* interstitial H in amorphous In2O3 (in cells of 150 atoms), sample #3, 150 atoms: HISS (remark: a learned potential made the glass; not checked against measurements) transition level below conduction band (+1/-1, between each charge's most stable site, counting only the hydride at -1) -1.20 eV, transition level below conduction band (+1/-1, between each charge's most stable site) -1.20 eV
* reaction RuCp(CO)2* → Ru(CO)2* + (Cp)* on Ru(10-11): r2SCAN+rVV10//rev-vdW-DF2 (remark: the same calculation in rev-vdW-DF2 missed its lab check; a much lower path may exist; DFT didn't follow the whole path) activation barrier from the adsorbed reactant 1.60 eV
* slab model of the orthorhombic Pbcn ZrO<sub>2</sub> (100) surface (free-standing, 6 cation layers), reference cell for hkl: 5.0 × 5.6 × 5.2 Å, adsorbate loading per face: 1 HF per 29 Å²: r2SCAN+rVV10 (remark: not checked against measurements; the Pbcn crystal isn't quite a minimum) mean bond length in cation layer 1 (counted from the surface, mean of both faces) 2.087 Å, mean bond length in cation layer 2 (counted from the surface, mean of both faces) 2.132 Å, mean bond length in cation layer 3 (counted from the surface, mean of both faces) 2.123 Å
* α-aluminum(III) oxide, Ga<sub>Al</sub>–F<sub>O</sub> center, charge 0, spin 1/2, about C1 symmetry, nucleus: O with 3 Al at 1.82 to 1.94 Å and 1 Ga at 2.21 Å, 2.21 Å from the atom with the most spin: HSE06 hybrid DFT (remark: this charge is never the stable one) net p spin on the atom (in its PAW sphere) 0.037 electrons
* gaseous Ni(MeCp)H, name: hydrido(methylcyclopentadienyl)nickel: G0W0@ωB97X-D3(BJ)//ωB97X-D3(BJ) (remark: not checked against measurements) binding energy of occupied level 19 (counted from the highest, with levels of like energy grouped) 13.7 eV, binding energy of occupied level 20 (counted from the highest, with levels of like energy grouped) 14.0 eV, binding energy of occupied level 21 (counted from the highest, with levels of like energy grouped) 14.2 eV, binding energy of occupied level 22 (counted from the highest, with levels of like energy grouped) 14.4 eV, binding energy of occupied level 23 (counted from the highest, with levels of like energy grouped) 14.8 eV, binding energy of occupied level 24 (counted from the highest, with levels of like energy grouped) 17.0 eV
* α-cristobalite SiO2(101) with 4.9 single silanols per nm², loss peak (mostly the antisymmetric deformation of CH3 bonded to Si) in the infrared difference spectrum (after less before, reacting groups only, field normal to the surface, 20 cm-1 line width) of the step O-SiMe3* + MoO2Cl2 → O-MoO2Cl* + SiMe3Cl (earlier: SiMe3(NMe2) binds at O-H and loses NMe2 as HNMe2), 1.6 nm² cell: r2SCAN+rVV10 (remark: such values missed their lab check in r2SCAN+rVV10; the product may have lower forms) harmonic wavenumber 1464 cm-1
* beta-gallium sesquioxide [#12], Vac<sub>Ga</sub>–Ca<sub>Ga</sub> center, at Ga sites with 4 O neighbors (average 1.84 Å) and 6 O neighbors (average 2.00 Å), spin moment 1 μB in the -1 charge state and 0 μB in the -2 charge state: HISS (remark: one charge is never the lowest (negative U)) mass-weighted displacement ΔQ between the charge states (-1/-2) 3.62 amu^½ Å, largest displacement of an atom between the charge states (-1/-2) 0.40 Å
* NO adsorbed on the Rh(111) surface with 1.9 preadsorbed EtCp ligands per nm², supercell area of 1.57 nm²: optB88-vdW//rev-vdW-DF2 (remark: the same calculation in rev-vdW-DF2 missed its lab check on clean surfaces; the clean surface's cell may differ in width) change in adsorption energy from the clean surface (positive if weaker) -0.16 eV
* second transition state in the aqueous cleavage of the Si-O bond of SiF-O at a corner of the cube Si8O12, whose other corners bear H (a cluster model of SiO2) by water (helped by H3PO4), 3 further explicit waters, etchant at 1 mol/L, associative path; at this point: Si-O breaks and 2 H transfers: ωB97M-V/SMD//B3LYP-D4 Si-O Wiberg bond order (bond to the leaving group) 0.39, intrinsic atomic orbital charge on the central Si 1.93 e, intrinsic atomic orbital charge on the leaving O -0.90 e
* m-hafnium(IV) oxide, N<sub>O</sub>–N<sub>O</sub> center, most stable geometry for each charge state: r2SCAN meta-GGA (remark: not checked against measurements) relaxation volume (charge +4, Fermi level at the valence band top) 6.9 Å³, relaxation volume (charge +4, Fermi level at the conduction band bottom) 10.4 Å³, slope of the formation energy with tensile biaxial strain in the (001) plane (charge +4, Fermi level at the valence band top) -86 meV/%, slope of the formation energy with tensile strain under uniaxial stress along [100] (charge +4, Fermi level at the valence band top) 62 meV/%
* SiH<sub>4</sub>(ads) → SiH<sub>3</sub>(ads) + H(ads) on iPr-dad-precovered (0.6 nm⁻²) Co/Si-terminated CoSi(100), 1.56 nm² cell, iPr-dad: 1,4-diisopropyl-1,4-diazabutadiene: rev-vdW-DF2 (remark: not checked against measurements; an adsorbed state may be short-lived) reaction energy (each species adsorbed separately) -0.55 eV
* amorphous oxide of In and Zn in the atomic ratio 1:2, O atom (bonded to 2 In and 2 Zn at 2.04 to 2.19 Å), undefected host, quenched structure no. 4: HSE06 on r2SCAN geometries (remark: such values missed their lab check; a learned potential made the glass) quadrupole coupling C_Q of ¹⁷O 3.39 MHz
* bare Ir(111), band of the C-C stretch of CH bonded to two C and Pt (mixed with the bend of CH bonded to two C and Pt; the 3rd highest in wavenumber of 3 such; one mode per cell) at the reacting site after the step Pt(MeCp)Me3 → C9H15Pt* + H* (Pt(MeCp)Me3 dissociates at a C-H bond of the ring's methyl), 1.0 nm² cell: r2SCAN+rVV10 (remark: such values missed their lab check in r2SCAN+rVV10; the product may have lower forms) harmonic wavenumber 981 cm-1
* amorphous Ga-Zn oxide (Ga:Zn = 5:1), O atom (neighbours Ga at 1.83 Å (which has 4 O), Ga at 1.97 Å (4 O), Zn at 2.01 Å (4 O); H at 2.08 Å; 2.08 Å from the defect) at interstitial H (charge 0; as unbonded H; nearest metals Zn at 2.4 Å, Ga at 2.6 Å, Ga at 2.7 Å, Ga at 2.7 Å and Ga at 2.8 Å): LAK on r2SCAN geometries (remark: a learned potential made the glass; this form is never the stable one in HSE06) net s spin on the atom (in its PAW sphere) 0.009 electrons, net p spin on the atom (in its PAW sphere) 0.114 electrons
* pristine Cu(111), band of the umbrella of CH3 bonded to Si (3 modes per cell) at the reacting site after the step SiMe3(NMe2) → SiMe3* + NMe2*, 0.9 nm² surface cell: r2SCAN+rVV10 (remark: such values missed their lab check in r2SCAN+rVV10; the product may have lower forms) harmonic wavenumber of the band's lowest mode 1236 cm-1, harmonic wavenumber of the band's highest mode 1251 cm-1
* ditantalum silicide (Ta<sub>2</sub>Si) [#140], freestanding (100) thin film (t = 0.72 nm), 7 atomic layers, Si-terminated on both sides, T = 300 K, transport along [001]: PBEsol on rescaled r2SCAN geometries (remark: not checked against measurements) ballistic conductance per width 8.17 G₀/nm, ballistic conductance per cross-sectional area 0.884 ×10¹⁵ S/m², ratio to the bulk's ballistic conductance per area 1.76, ratio to the bulk's conductivity (at the same constant relaxation time) 1.92
* amorphous-phase HfSiO<sub>4</sub>, reaction Hf-O + H2S → Hf-SH + H-O of one molecule with one Hf-O bond, reaction at one typical 2.07 Å bond, where the attacked Hf has 6 O ligands and the departing O binds 1 Si and 2 Hf at 100° and 141° to that bond: PBE0-D3(BJ) on r2SCAN+rVV10 geometries (remark: barely checked against measurements; a learned potential made the glass; probably about 0.2 eV too low, to judge by coupled cluster on molecules; the search is unsure in glasses with a metal; the attacked bond doesn't fully break) transition-state energy (relative to the free gas and the empty glass) 1.69 eV, activation barrier (from the molecule's lowest state beside the bond) 0.61 eV
* amorphous oxide of In and Zn in the atomic ratio 5:1, In atom (bonded to 6 O; 3.92 Å from the defect) at an O vacancy (charge 0; the missing O was bonded to 2 In and 2 Zn; nearest metals In at 1.6 Å, Zn at 1.9 Å, In at 2.2 Å, Zn at 2.7 Å and In at 3.8 Å): r2SCAN meta-GGA (remark: such values missed their lab check, which had only other elements; a learned potential made the glass; it may ionize in a larger cell; the sign means little, as η is near 1) quadrupole coupling C_Q of ¹¹⁵In 110 MHz, field-gradient asymmetry η 0.98
* gas-phase reaction CpRh(C4H6) + HI → Rh(CH<sub>2</sub>CHCHCH<sub>2</sub>)I + C5H6: PW6B95-D3(BJ)//ωB97X-D3(BJ) (remark: the same calculation in ωB97M-V missed its lab check on activation energies; the saddle lies below the separated products) activation enthalpy at 298 K (from separated reactants, singlet path) 60.9 kJ/mol
* single Al adatom at a B-type step on Al(111) with 50% Mg in the edge row, at every other site: r2SCAN+rVV10 (remark: the added element's arrangement is assumed) distance to the nearest Al atom (at the step's foot) 2.63 Å, magnitude of its Hirshfeld spin moment (at the step's foot) 0.00 μB
* dinickel silicide (Ni<sub>2</sub>Si) [#62], Ag<sub>Ni</sub> defect, energetically preferred site among the inequivalent ones: r2SCAN meta-GGA Bader charge of Ag -0.16 e, magnetic moment of Ag 0 μB, relaxation volume 8.2 Å³, shortest Ag-Si distance 2.48 Å, shortest Ag-Ni distance 2.59 Å
* gaseous CMe4, name: neopentane: binary-encounter-Bethe (BEB) theory on G0W0 levels//ωB97X-D3(BJ) (remark: not checked against measurements) total electron-impact ionization cross section at 100 eV 14.5 Å², total electron-impact ionization cross section at 200 eV 11.4 Å², total electron-impact ionization cross section at 500 eV 6.60 Å², total electron-impact ionization cross section at 1000 eV 3.98 Å²
* clean InAs(110), reaction Ga(C2H5)3(g) → Ga(C2H5)2* + C2H5* (dissociative adsorption; Ga(C2H5)2 goes to the As atom and C2H5 to the In atom) at two bonded surface atoms (bare In and bare As), 1.57 nm² cell: RPBE//r2SCAN+rVV10 (remark: not checked against measurements) adsorption energy before reaction (negative if bound) 0.16 eV, reaction energy (from the separated reactants to the product) 0.12 eV
* (110) superlattice composed of the perovskites SrTiO<sub>3</sub> and SrHfO<sub>3</sub>, alternating 2 and 2 cation layers, stress-free, SG Pc (No. 7), pseudocubic a ≤ b: DFT-LDA (remark: the same calculation in PBEsol on the r2SCAN+rVV10 structure missed its lab check) optical permittivity along a 5.19, optical permittivity along b 5.19, optical permittivity along c 4.96
* amorphous In-Ga-Zn oxide (In:Ga:Zn = 1:1:2), nearest metal to an H on metal at an O vacancy holding two H (charge 0): LAK ΔSCF on r2SCAN geometries (remark: not checked against measurements; a learned potential made the glass; some sites include a lasting rearrangement of the glass) core-level In 3d binding-energy shift (relative to its element's mean in the defect-free film, mean over 7 sites where that is In) 0.23 eV, core-level In 3d binding-energy shift (relative to its element's mean in the defect-free film, lowest of 7 sites where that is In) 0.12 eV, core-level In 3d binding-energy shift (relative to its element's mean in the defect-free film, highest of 7 sites where that is In) 0.54 eV, scatter (1σ) of the core-level In 3d binding-energy shift (over 7 sites where that is In) 0.15 eV, core-level Zn 2p binding-energy shift (relative to its element's mean in the defect-free film, mean over 7 sites where that is Zn) 0.05 eV, core-level Zn 2p binding-energy shift (relative to its element's mean in the defect-free film, lowest of 7 sites where that is Zn) -0.67 eV
* amorphous oxide of In and Zn in the atomic ratio 1:5, O atom (bonded to 4 Zn; 3.37 Å from the defect) at an O vacancy (charge 0; the missing O was bonded to 1 In and 3 Zn; nearest metals Zn at 1.7 Å, Zn at 1.7 Å, Zn at 1.7 Å, In at 2.5 Å and In at 3.4 Å): r2SCAN meta-GGA (remark: such values missed their lab check; a learned potential made the glass) quadrupole coupling C_Q of ¹⁷O 1.82 MHz, field-gradient asymmetry η 0.54
* Pd2Si [P-62m], Na migration by the interstitial mechanism: RPBE on r2SCAN geometries (remark: not checked against measurements) migration barrier (along [001]) 2.35 eV, solution energy at the highest saddle (against bulk Na) 3.45 eV
* substitutional Si on the Ga site near the interface of SiO<sub>2</sub> on the polar faces of GaN, 3.3-Å depth in GaN relative to interface 1, (0001) (Ga-polar) GaN face adjoining SiO<sub>2</sub>, bonded to 4 N atoms: HSE06 hybrid DFT (remark: one site in one model) net spin moment (charge state 0) 1 μB, length of the Si atom's shortest bond, to N (charge state 0) 1.771 Å, intrinsic atomic orbital (IAO) charge of the Si atom (charge state 0) 1.42 e, largest Hirshfeld spin of one atom, on Ga (charge state 0) 0.52 μB
* hexagonal 2H-MoTe<sub>2</sub> (P63/mmc) with Te sites 1.56% occupied by As (4.1×10²⁰ dopants/cm³), layered bulk, neutral dopants in a periodic supercell, undoped r2SCAN+rVV10 lattice parameters, without SOC: r2SCAN on r2SCAN+rVV10 geometries (remark: not checked against measurements) Fermi level below the valence band edge (undoped host with as many holes in rigid bands) 0.121 eV, density of states at the Fermi level (undoped host with as many holes in rigid bands) 7.3e+21 per eV per cm³
* HF<sub>2</sub>⁻ attack on Si(SiH<sub>3</sub>)<sub>3</sub>-H (a cluster representing silicon) with Si–H cleavage in water, no extra explicit waters, [etchant] = 1 mol/L, by an associative mechanism: PBE0-D3(BJ)/SMD//B3LYP-D4 (remark: this method missed its lab check; the change with temperature is unreliable; with so few waters the barrier may be far off) log10 of the Eyring rate per bond in s⁻¹ (80 °C, 1 mol/L of etchant) 0.1
* gaseous AlHF2, name: difluorohydridoaluminium: binary-encounter-Bethe (BEB) theory on G0W0 levels//ωB97X-D3(BJ) (remark: not checked against measurements) electron-impact ionization rate coefficient (Maxwellian electrons, kT = 2 eV) 2.4e-17 m³/s, electron-impact ionization rate coefficient (Maxwellian electrons, kT = 3 eV) 3.5e-16 m³/s, electron-impact ionization rate coefficient (Maxwellian electrons, kT = 5 eV) 3.6e-15 m³/s, electron-impact ionization rate coefficient (Maxwellian electrons, kT = 10 eV) 2.5e-14 m³/s
* Si(111), with one H on each top Si atom, C atom (in C3H7O; bonded to H, O and 2 C) of reacted acetone (turned into C3H7O (with H from the slab, on Si)), coverage 0.87 per nm²: HSE06 ΔSCF on r2SCAN+rVV10 geometries (remark: not checked against measurements; other products may be lower) core-level C 1s binding-energy shift (relative to C bonded to O and 2 C in gaseous acetone) -2.82 eV